DD-PBE0 on HSE06 geometries run on diamond cubic Si in Fd-3m, Ag substitutional, charge 0, spin 1/2, about Cs symmetry, nucleus: Ag with 4 Si at 2.45 to 2.48 Å, part of the defect, 2.47 Å from the atom with the most spin (remark: not the lowest state that a search found; not HSE06's ground state; may be spin-contaminated; sensitive to the k-mesh) finished: site spin magnetisation (Voronoi-cell integration) = 0.148 electrons